Calculated properties

formula, space group, system, method, remark, result
Ca3Ga2As2Te2, R-3m, -, HSE06, -, computed least direct gap 0.44 eV; computed band gap with spin-orbit coupling 0.38 eV
Sc5ZrN6, C2/m, -, r2SCAN, -, energy of formation -2.2 eV per atom
LaNi2P2, I4/mmm, -, r2SCAN, -, density 6.84 g/cm³; cohesive energy 5.05 eV/atom; states at Fermi level 0.391 per eV per atom
PtZn3, Pmmn, -, r2SCAN, -, shear modulus 47 GPa; Young's modulus 127 GPa
Er8WMo7O24, P1, -, r2SCAN+U, 4f moments left out, largest atomic moment 1.68 μB; magnetisation 0.00 T; lead of parallel spins over the best other order -52 meV per magnetic atom
La3CBi, Cmmm, -, r2SCAN, the magnetic order is undecided, largest atomic moment 0.06 μB; magnetisation 0.04 T; size of the spin polarisation at Fermi level 1 %
Cs3Cu2Cl5, Pnma, -, r2SCAN+rVV10, -, hole self-trapping energy 0.61 eV; depth of the self-trapped hole's level 1.29 eV
CsYHf2Zr2N6, P-3m1, -, PBEsol, -, bulk modulus 170 GPa
MgBe2N2, P63/mmc, -, r2SCAN, -, bulk modulus 191 GPa
BaSc15C10, Im-3m, -, r2SCAN, -, density 3.58 g/cm³; energy above competing phases 70 meV/atom; cohesive energy 5.86 eV/atom; states at Fermi level 0.23 per eV per atom
Hf4N5, I4/m, slab: large, RPBE, −0.24 eV on another face, adsorption energy of H by RPBE 0.11 eV
(110)-oriented Pd3Te2 surface, Cmcm, -, r2SCAN, "on (110), next to Pd", barrier to splitting adsorbed H2S in r2SCAN 0.64 eV; barrier to splitting gaseous H2S in r2SCAN 0.21 eV; energy of H2S's fragments side by side in r2SCAN 0.03 eV; transition-state energy for splitting H2S in r2SCAN 0.21 eV
HfTi2O6, Pbcn, -, r2SCAN+U, -, computed band gap 3.7 eV
MgSc2O4, Fd-3m, -, PBEsol, -, shear modulus 76 GPa; Young's modulus 195 GPa
MnPt4Ga2, Ibam, -, r2SCAN, -, largest atomic moment 3.92 μB; magnetisation 0.00 T; size of the spin polarisation at Fermi level 0.00 %; lead of parallel spins over the best other order -70 meV per magnetic atom
LiZnAlS3, P21, -, "r2SCAN, without spin-orbit coupling, over all directions", -, mean electron mass 0.31 electron masses
K15N16O16ClF32, P1, -, DD-r2SCANH, -, computed band gap 7.2 eV
TiRe2B4, Immm, "face: (0 0 1), rich: B", r2SCAN, -, surface energy of the lowest termination of (001) at the B-rich limit 2.77 J/m²; work function of the lowest termination of (001) at the B-rich limit 4.67 eV
Sr3Al3TaSi2O14, P321, -, r2SCAN, -, computed band gap 5.3 eV
Sr8O7, Cmme, -, r2SCAN+rVV10, -, volume 19 Å³ per atom
NdThB2CN3, R32, -, r2SCAN, -, energy of formation -1.2 eV per atom
CsKSn2O3, R32, -, r2SCAN, -, energy of formation -1.6 eV per atom
YCd2Ga, Pmma, -, r2SCAN, -, density 7.01 g/cm³; cohesive energy 2.61 eV/atom; states at Fermi level 0.45 per eV per atom
Zn5P2Se2, P-4m2, -, r2SCAN+rVV10, -, bulk modulus 74 GPa